Calculations on Ni$_2$P in Fm$\bar{3}$m, cubic with DFT-r2SCAN yield an average Bader charge of Ni of 0.21 e and an average Bader charge of P of -0.41 e.
Calculations on CsRb2Tl3Br6 in C2/m with r2SCAN+rVV10 yield an average Bader charge of Cs of 0.82 e, an average Bader charge of Rb of 0.84 e, an average Bader charge of Tl of 0.68 e and an average Bader charge of Br of -0.75 e.
With DFT-r2SCAN, we obtain for ZrIrSi2 in Cmcm an average Bader charge of Zr of 1.64 e, an average Bader charge of Ir of -2.60 e and an average Bader charge of Si of 0.48 e.
With DFT-r2SCAN, we obtain for SrScCu$_2$ in P4/mmm, tetragonal an average Bader charge of Sr of 1.19 e, an average Bader charge of Sc of 1.48 e and an average Bader charge of Cu of -1.34 e.
Calculations on Ti2PtIn in P4/mmm with DFT-r2SCAN yield an average Bader charge of Ti of 1.17 e, an average Bader charge of Pt of -1.99 e and an average Bader charge of In of -0.36 e.
With DFT-r2SCAN, we obtain for MgCu$_2$Zn$_{10}$ in Fmmm, orthorhombic an average Bader charge of Mg of 1.62 e, an average Bader charge of Cu of -0.30 e and an average Bader charge of Zn of -0.10 e.
With DFT-r2SCAN, we obtain for PbMnIn4S8 in R3m an average Bader charge of Pb of 1.04 e, an average Bader charge of Mn of 1.29 e, an average Bader charge of In of 1.42 e and an average Bader charge of S of -1.00 e.
Calculations on CaAu$_3$Sb$_2$ in Immm, orthorhombic with DFT-r2SCAN yield an average Bader charge of Ca of 1.45 e, an average Bader charge of Au of -0.64 e and an average Bader charge of Sb of 0.23 e.
With DFT-r2SCAN, we obtain for U3Cu2Sb3 in P63/mmc an average Bader charge of U of 1.47 e, an average Bader charge of Cu of -0.39 e and an average Bader charge of Sb of -1.21 e.
With DFT-r2SCAN, we obtain for La$_2$Au$_4$InSn$_3$ in P$\bar{4}$m2, tetragonal an average Bader charge of La of 1.61 e, an average Bader charge of Au of -1.10 e, an average Bader charge of In of 0.39 e and an average Bader charge of Sn of 0.26 e.
Calculations on ScZr$_9$Al$_2$ in P4/mmm, tetragonal with DFT-r2SCAN yield an average Bader charge of Sc of 1.18 e, an average Bader charge of Zr of 0.15 e and an average Bader charge of Al of -1.28 e.
Calculations on Zr$_5$Si$_2$As in I4/mcm, tetragonal with DFT-r2SCAN yield an average Bader charge of Zr of 1.07 e, an average Bader charge of Si of -1.75 e and an average Bader charge of As of -1.86 e.
Calculations on Gd2BiAuO6 in P-1 with DFT-r2SCAN yield an average Bader charge of Gd of 2.15 e, an average Bader charge of Bi of 1.97 e, an average Bader charge of Au of 1.11 e and an average Bader charge of O of -1.23 e.
Calculations on EuAu$_3$(CN)$_6$·3H$_2$O in P6$_3$/mcm, hexagonal with r2SCAN+rVV10 yield an average Bader charge of Eu of 2.17 e, an average Bader charge of Au of 0.37 e, an average Bader charge of C of 0.90 e, an average Bader charge of O of -1.24 e, an average Bader charge of N of -1.45 e and an average Bader charge of H of 0.63 e.
Calculations on ZrTiCSe in P-6m2 with DFT-r2SCAN yield an average Bader charge of Zr of 1.75 e, an average Bader charge of Ti of 1.62 e, an average Bader charge of C of -2.13 e and an average Bader charge of Se of -1.24 e.
Calculations on Nb3Ru4Ga in R-3m with DFT-r2SCAN yield an average Bader charge of Nb of 1.20 e, an average Bader charge of Ru of -0.97 e and an average Bader charge of Ga of 0.31 e.
Calculations on Y$_2$Sc$_5$ in C2/m, monoclinic with DFT-r2SCAN yield an average Bader charge of Y of 0.40 e and an average Bader charge of Sc of -0.14 e.
Calculations on RbZnInAs$_2$ in C2/m, monoclinic with r2SCAN+rVV10 yield an average Bader charge of Rb of 0.78 e, an average Bader charge of Zn of 0.53 e, an average Bader charge of In of 0.74 e and an average Bader charge of As of -1.03 e.
With DFT-r2SCAN, we obtain for Pd$_4$GaSn$_2$ in P1, triclinic an average Bader charge of Pd of -0.44 e, an average Bader charge of Ga of 0.55 e and an average Bader charge of Sn of 0.61 e.
Calculations on HfVTe$_4$ in P2/m, monoclinic with r2SCAN+rVV10 yield an average Bader charge of Hf of 1.75 e, an average Bader charge of V of 1.17 e and an average Bader charge of Te of -0.73 e.
Calculations on Mg4Rh2Cu in R-3m with DFT-r2SCAN yield an average Bader charge of Mg of 1.51 e, an average Bader charge of Rh of -2.67 e and an average Bader charge of Cu of -0.71 e.
With r2SCAN+U, we obtain for CsK$_2$NpO$_4$ in C2/m, monoclinic an average Bader charge of Cs of 0.82 e, an average Bader charge of K of 0.82 e, an average Bader charge of Np of 2.59 e and an average Bader charge of O of -1.26 e.
Calculations on RhHg2KCl8 in P-1, #2 with r2SCAN+rVV10 yield an average Bader charge of K of 0.89 e, an average Bader charge of Hg of 0.92 e, an average Bader charge of Rh of 1.02 e and an average Bader charge of Cl of -0.47 e.
Calculations on Sr8Si11 in Imm2 with DFT-r2SCAN yield an average Bader charge of Sr of 1.31 e and an average Bader charge of Si of -0.95 e.
Calculations on CaAg2In in P63/mmc with DFT-r2SCAN yield an average Bader charge of Ca of 1.41 e, an average Bader charge of Ag of -0.69 e and an average Bader charge of In of -0.02 e.
With r2SCAN+rVV10, we obtain for C$_{14}$H$_{11}$Br$_2$N$_3$O$_2$ in P$\bar{1}$, triclinic an average Bader charge of C of 0.27 e, an average Bader charge of H of 0.13 e, an average Bader charge of O of -0.96 e, an average Bader charge of N of -1.05 e and an average Bader charge of Br of -0.07 e.
With DFT-r2SCAN, we obtain for AuZnGa$_4$ in P222, orthorhombic an average Bader charge of Au of -0.92 e, an average Bader charge of Zn of 0.14 e and an average Bader charge of Ga of 0.19 e.
Calculations on C$_6$H$_4$CaN$_2$O$_5$ in P2$_1$/c, monoclinic with r2SCAN+rVV10 yield an average Bader charge of Ca of 1.67 e, an average Bader charge of C of 0.98 e, an average Bader charge of O of -1.29 e, an average Bader charge of N of -1.30 e and an average Bader charge of H of 0.38 e.
With r2SCAN+rVV10, we obtain for Cs$_3$AcO$_3$ in Imma, orthorhombic an average Bader charge of Cs of 0.76 e, an average Bader charge of Ac of 2.11 e and an average Bader charge of O of -1.46 e.
With r2SCAN+U, we obtain for Ge$_2$V$_2$O$_7$ in C2/c, monoclinic an average Bader charge of Ge of 2.52 e, an average Bader charge of V of 1.97 e and an average Bader charge of O of -1.28 e.
Calculations on PaK2RbF8 in I-4m2, #119 with DFT-r2SCAN yield an average Bader charge of Rb of 0.91 e, an average Bader charge of K of 0.91 e, an average Bader charge of Pa of 3.29 e and an average Bader charge of F of -0.75 e.
With DFT-r2SCAN, we obtain for Sr$_2$PtAu$_2$ in C2/m, monoclinic an average Bader charge of Sr of 1.43 e, an average Bader charge of Pt of -1.03 e and an average Bader charge of Au of -0.91 e.